- Pt₃Pd₄Co in C2/m, #12: r2SCAN with spin–orbit coupling magnetocrystalline anisotropy K 3.54 MJ/m³, MAE 2.6 meV per magnetic atom, anisotropy field Ba 20 T, magnetic hardness parameter 4.74, theoretical limit of the magnetic energy product (BH)_max 39 kJ/m³
- PdRhNiHf in Pmmm, #47: r2SCAN with spin–orbit coupling mL(Rh) with spins along the c direction 0.015 μB, mL(Pd) with spins along the c direction 0.009 μB
- InAuRb₂I₆ in P1, #1, recoil-free γ-ray resonance absorption by gold-197: r2SCAN+rVV10 nuclear quadrupole splitting of Au -4.39 mm/s, main component Vzz of the EFG tensor at Au -41.3 ×10²¹ V/m², ηQ(Au) 0.04
- SrIrIn in Pnma: DFT-r2SCAN main component Vzz of the EFG tensor at Ir 10.8 ×10²¹ V/m², ηQ(Ir) 0.92
- Co₇Lu₂ in R3̄m, #166: DFT-r2SCAN free-carrier plasma frequency 3.26 eV, Fermi velocity vF (rms) 2.69 ×10⁵ m/s, resistivity–mean free path product (ρλ) 16.1 ×10⁻¹⁶ Ω m², ωp,min 3.16 eV, Drude plasma energy (maximum over directions) 3.45 eV, ρ0λ along the best axis 15.8 ×10⁻¹⁶ Ω m²
- CdCsP₃O₉ in Pnma, #62, Li-for-Cd substitution, under the most favorable growth conditions for the defect: r2SCAN with HSE06 band edges (remark: further charges may be stable) midgap formation energy 0.02 eV
- Pt₂RhMg₃Y₃ in P6̄2m, #189: DFT-r2SCAN main component Vzz of the EFG tensor at Pt 16.1 ×10²¹ V/m², ηQ(Pt) 0.00
- GaAg₂BO₄ in I4̄, #82, Mg-for-Ga substitution, equilibrated with the crystal's decomposition phases: r2SCAN with HSE06 band edges (remark: further charges may be stable) E_form at the VBM (q = 0) 0.62 eV
- In0.0625Al0.4375Ga0.5N/In0.1875Ga0.8125N on GaN(10−10): HSE06 with spin–orbit coupling (remark: this method failed a lab check: barrier for holes) valence band offset ΔEv (positive if lower in In₀.₁₈₇₅Ga₀.₈₁₂₅N) -0.400 eV
- Au₂Sr₃P₄ in C2/m, #12, recoil-free γ-ray resonance absorption by gold-197: DFT-r2SCAN nuclear quadrupole splitting of Au 3.93 mm/s, main component Vzz of the EFG tensor at Au 36.9 ×10²¹ V/m², ηQ(Au) 0.17
- Al₄Pd₂Ir in Cmmm, #65, recoil-free γ-ray resonance absorption by iridium-193: DFT-r2SCAN nuclear quadrupole splitting of Ir -0.65 mm/s, main component Vzz of the EFG tensor at Ir -3.90 ×10²¹ V/m², ηQ(Ir) 0.70
- InZnAsTe in R3m, #160: r2SCAN+rVV10 with HSE06 band edges p-type doping limit above the VBM 0.08 eV, n-type doping limit below the CBM -0.22 eV
- BaZn₂B₂O₆ in P2₁2₁2₁, #19, temperature: 300 K: DFT-r2SCAN lattice component of thermal conductivity (κl) 1.1 W m-1 K-1, phonon thermal conductivity of the isotopically pure crystal 1.1 W m-1 K-1, lattice thermal conductivity of a polycrystal with 100 nm grains 0.94 W m-1 K-1, thermal diffusivity α (lattice only) 0.48 mm²/s, heat-capacity-weighted anharmonic phonon linewidth as a percentage of frequency 3.2
- lutetium digermanate in P1̄, #2, Al-for-Ge substitution, 2i site at (0.3, 0.33, 0.73), under the growth conditions most favorable for the defect: r2SCAN with HSE06 band edges (remark: further charges may be stable) E_form at the VBM (q = 0) 2.23 eV, E_form at the VBM (q = -1) 3.46 eV
- Ca2Pt3Zn in R-3m: DFT-r2SCAN main component Vzz of the EFG tensor at Pt -31.6 ×10²¹ V/m², ηQ(Pt) 0.72
- AuMoZrHf in P4mm, #99: DFT-r2SCAN main component Vzz of the EFG tensor at Hf 8.63 ×10²¹ V/m², size of the Hf NMR quadrupolar coupling CQ 703 MHz, highest-frequency Hf NQR line 151 MHz
- ZnBa₃ in P4/mmm, #123: DFT-r2SCAN minimum barium–zinc bond distance d_min 3.52 Å, smallest barium–barium separation d_min 3.85 Å
- Cu₃Tb₃Sb₄ in I4̄3d, #220: GW (G0W0@r2SCAN) (remark: 4f levels left out) calculated band gap 0.61 eV
- AuRbCsF₆ in Cm, #8: DFT-r2SCAN main component Vzz of the EFG tensor at Au -26.0 ×10²¹ V/m², ηQ(Au) 0.07, size of the Au NMR quadrupolar coupling CQ 344 MHz, highest-frequency Au NQR line 172 MHz
- zinc oxysulphate in P2₁/m, #11, Zn self-interstitial, under the most favorable growth conditions for the defect: r2SCAN with HSE06 band edges (remark: further charges may be stable) E_form at the VBM (q = +1) 0.39 eV
- Ca₆ON₂F₃ in C2/m, #12: DFT-r2SCAN conduction-band density-of-states effective mass 1.1 m₀, effective density of states in the conduction band at room temperature 2.9e+19 per cm³, E(next same-spin CB) − E(lowest CB) 0.48 eV, mh* 7.1 m₀, mh* (DOS) 12 m₀, VB effective density of states at room temperature 1.1e+21 per cm³
- 1L-MoSi₂N₄/1L-Bi₂Te₂Se: r2SCAN+rVV10 with HSE06 band edges conduction band offset ΔEc (positive if lower in Bi₂Te₂Se) 1.466 eV
- VMnMg₁₄O₁₆ in P4/mmm, #123: DFT-r2SCAN slowest magnon speed 2.2 km/s
- V₂Hf in I4₁22, #98: r2SCAN with spin–orbit coupling magnetocrystalline anisotropy K -0.95 MJ/m³, MAE -0.15 meV per magnetic atom
- IrMo₄Nb₅ in P4/mmm, #123, recoil-free γ-ray resonance absorption by iridium-193: DFT-r2SCAN nuclear quadrupole splitting of Ir -3.75 mm/s, main component Vzz of the EFG tensor at Ir -24.3 ×10²¹ V/m², ηQ(Ir) 0.00
- YbBaSi₄N₇ in P6₃mc, #186: r2SCAN and HSE06 ionic dielectric constant 7.23
- IrYbF₇ in P2₁, #4, recoil-free γ-ray resonance absorption by iridium-193: DFT-r2SCAN nuclear quadrupole splitting of Ir -5.84 mm/s, main component Vzz of the EFG tensor at Ir -37.8 ×10²¹ V/m², ηQ(Ir) 0.08
- AlGaSbAs in R3m, #160: r2SCAN+rVV10 1D u_rms(Ga) at 298 K 0.103 Å, 1D u_rms(Al) at 298 K 0.108 Å, 1D u_rms(Sb) at 298 K 0.103 Å, 1D u_rms(As) at 298 K 0.095 Å
- Ca4Nb2O9 in P21/c, interstitial Ca, in the growth that favours it most: r2SCAN with HSE06 band edges (remark: further charges may be stable) E_form at the VBM (q = +1) 0.39 eV
- Pd₂Y₄O in I4/mmm, #139: DFT-r2SCAN minimum yttrium–oxygen bond distance d_min 2.33 Å, minimum yttrium–palladium bond distance d_min 2.70 Å
- AuAgO₂ in C2/m, #12, recoil-free γ-ray resonance absorption by gold-197: r2SCAN+rVV10 nuclear quadrupole splitting of Au -1.02 mm/s, main component Vzz of the EFG tensor at Au -9.49 ×10²¹ V/m², ηQ(Au) 0.25
- NiFe₃N in Cmcm, #63: r2SCAN with spin–orbit coupling magnetocrystalline anisotropy K 0.21 MJ/m³, MAE 0.018 meV per magnetic atom, anisotropy field Ba 0.27 T, magnetic hardness parameter 0.26, theoretical limit of the magnetic energy product (BH)_max 372 kJ/m³